First-principles data

r2SCAN with HSE06 band edges run on Zn₄V₂O₉ (zinc vanadium oxide) (P2₁, monoclinic), Zn self-interstitial (Znᵢ), in the growth that favours it most finished: formation energy (EF = Eg/2) = 0.74 eV